Hf$_{2}$TaTiCr$_{8}$ (P-4m2) by r2SCAN -> volume 14.0 Å³/atom
TaPd$_{3}$Rh$_{5}$ (Imm2) by PBEsol -> energy of formation -0.23 eV/atom
InSeBr (P3m1) by HSEsol -> calculated band gap 2.41 eV
Ba3LaTa4Ir4 (I4mm) by SG4 -> density of states within about 0.4 eV of the Fermi level 0.911 states/eV per atom
MgHCl (P63/mmc), +2.25% biaxial strain in the (11-20) plane, other dimensions held by vdW-DF-cx -> calculated band gap 3.07 eV
CsInI₃ (R3̄, no. 148), (0001)-plane biaxial strain: +0.75% by CHGNet 0.3.0 (machine-learned potential) -> energy relative to the unstrained cell 0.137 meV/atom, mean in-plane stress, positive in tension 0.058 GPa
PdTe (Fm-3m), +1.5% biaxial strain parallel to (001), zero out-of-plane strain by PBEsol -> density of states within about 0.2 eV of the Fermi level 0.631 states/eV per atom, mean Fermi velocity 9.307 10⁵ m/s, energy relative to the unstrained cell 7.742 meV/atom, mean in-plane stress, positive in tension 3.803 GPa
Sn$_{4}$Ta$_{4}$TeSe$_{3}$ (I4mm), ε$_{biax}$ = -2% in the (001) plane by HSE06+D3(BJ) -> calculated band gap 0.00 eV